Calculated properties

When gaseous ZnMe(tBu) (name: (tert-butyl)(methyl)zinc) is calculated with CCSD(T)//ωB97X-D3(BJ) (remark: not checked against measurements; more diffuse functions might bind the anion more; the ion is at best metastable), the electron affinity (adiabatic) is -0.36 eV and the VDE of the anion is 0.24 eV.
We ran rev-vdW-DF2 on the band of the antisymmetric Ga-N stretch of N bonded to three Ga and Hf (mixed with the motion of the slab's own bonds; Ga-N stretch of N bonded to three Ga and Hf; the 2nd highest in wavenumber of 3 such; 2 modes per cell) at the reacting site after the step HfCl4 → HfCl3* + Cl* on bare GaN(10-10) surface (1.0 nm² cell) (remark: the product may have lower forms) and found that its average length of the stretching bonds is 1.979 Å.
When a Ga atom (neighbours O at 1.84, 1.87, 1.88 and 1.88 Å; nearest metal Zn at 2.87 Å; 2.49 Å from the defect) at interstitial H (charge +1; as a hydroxyl; nearest metals Zn at 2.3 Å, Zn at 2.4 Å, Ga at 2.5 Å, Zn at 2.8 Å and Zn at 3.0 Å) in a-GaZnO (Ga:Zn = 1:2) is calculated with r2SCAN ΔSCF (remark: not checked against measurements; a learned potential made the glass; without the cell's charged background, about 0.2 eV higher per unit of positive charge), the Ga 2p chemical shift in binding energy, referenced to the average of all Ga sites in the defect-free film is 0.37 eV.
We ran HSE06 on Zn incorporated on the Al sublattice adjacent to Ti incorporated on the Al sublattice in AlN (charge +1, spin 1/2, about Cs symmetry, nucleus: N with 4 Al at 1.89 to 1.90 Å, 2.93 Å from the atom with the most spin, mean of 2 alike) and found that its ¹⁴N Fermi contact hyperfine constant is 2.44 MHz, its dipolar hyperfine coupling T of ¹⁴N (A∥ = A_iso + 2T) is 2.50 MHz, its ¹⁴N quadrupole coupling constant e²qQ/h is 0.29 MHz, its nuclear quadrupole coupling asymmetry η is 0.23, its atomic spin population (Voronoi partitioning) is 0.044 electrons and its s-projected spin magnetization within the atom's PAW sphere is 0.002 electrons.
We ran r²SCAN on the molecular O2 interstitial defect in amorphous InZnO (In/Zn = 1/1) (Fermi level at the conduction band minimum, against O2 gas) (remark: a learned potential made the glass; not checked against measurements, and a related check on crystals missed; without dispersion) and found that its SD of E_f over sites next to voids (q = 0) is 0.29 eV.
We ran HISS on N incorporated on the O sublattice in theta-Al2O3 (on the O site with 3 Al neighbours at a mean 1.83 Å, net spin 1 μB at charge +2 and 0 μB at charge +1, in a metastable form at charge +1) (remark: this method missed its lab check) and found that its E(2+/+) - E_VBM is 2.38 eV and its E_CBM - E(2+/+) is 5.46 eV.
When the etch step (*Ge)GeCl3 + H(g) → *Ge• + GeHCl3(g) (H• breaking the last Ge-Ge back bond; once the site has reacted with 2 Cl2) on Si0.5Ge0.5(100)-(2×1), with one Cl on each dimer atom (at a site with one Ge that starts bonded to Cl at 2.17, Cl at 2.17, Cl at 2.19 and Ge at 2.57 Å, whose 2.57 Å bond breaks, 1.22 nm² cell) is calculated with r2SCAN+rVV10 (remark: includes the strain of a crowded layer; its k-points omit Γ, so the gap may be too wide; may include the relief of strain in an etched pit; one random arrangement of the alloy), the highest occupied energy level of the slab relative to vacuum after the reaction step and removal of any gaseous product is -5.83 eV and the bottom of the slab's unoccupied states relative to vacuum at the end of the step, with any evolved gas removed is -5.03 eV.
We ran r2SCAN-D4//ωB97X-D3(BJ) on the protonolysis reaction SiBr4(g) + H2O2(g) → SiBr3OOH(g) + HBr(g) (remark: the same calculation in ωB97M-V missed its lab check on activation energies) and found that its enthalpy of activation at 298 K (singlet pathway, from separated reactants) is 72.1 kJ/mol.
When an isolated Al adatom at an W-alloyed B-type step edge on Al(111) (W in alternate edge sites) is calculated with transition-state theory on RPBE with r2SCAN+rVV10's prefactor (remark: the same calculation in r2SCAN+rVV10 missed its lab check on barriers; the added element's arrangement is assumed), the periphery-diffusion hopping rate per path along the foot of the step at 25 °C is 0.0027 s⁻¹, the periphery-diffusion hopping rate per path along the foot of the step at 100 °C is 3.0 s⁻¹, the periphery-diffusion hopping rate per path along the foot of the step at 250 °C is 9100 s⁻¹ and the periphery-diffusion hopping rate per path along the foot of the step at 400 °C is 780000 s⁻¹.
We ran PBEsol on the band of the Si-O stretch of OH bonded to Si (mixed with the motion of the slab's own bonds; bend of OH bonded to Si; the higher in wavenumber of 2 such; 4 modes per cell) at the reacting site before the step Ga-O-H* + HfCl4 → Ga-O-HfCl3* + HCl (earlier: GaMe3 binds at O-H and loses Me as CH4, then H2O replaces the grafted group's Me with OH, releasing CH4 (twice)) on hydroxylated (101) face of α-cristobalite SiO2 with 4.9 OH nm⁻² present as single silanols (1.6 nm² cell) (remark: not checked against measurements; another conformer than in r2SCAN+rVV10) and found that its infrared band strength per cell for out-of-plane polarisation is 34 km/mol.
We ran HISS on interstitial O in a non-crystalline In-Ga-Zn mixed oxide (In:Ga:Zn = 1:2:1 by moles of metal) (at a site where it rests at charge 0 as a peroxide ion, with O bonded to Ga at 1.93 Å, Zn at 1.99 Å, and O bonded to Ga at 1.84 Å) (remark: a learned potential made the glass; not checked against measurements, and a related check on crystals missed; a single hole may be bound too weakly; one site in one model) and found that its E_CBM - E(0/-) is 1.15 eV, its E_CBM - E(-/2-) is 2.00 eV, its E(0/-) - E_VBM is 2.67 eV and its E(-/2-) - E_VBM is 1.82 eV.
We ran HSE06 on r2SCAN geometries on a Ga atom (bonded to 4 O at 1.81 to 1.92 Å) (the lower in coupling of 2 such) in amorphous oxide with a metal composition of In:Ga:Zn = 1:4:1 (defect-free, quenched sample 7) (remark: such values missed their lab check; a learned potential made the glass) and found that its NQCC C_Q for Ga-71 is -19.8 MHz.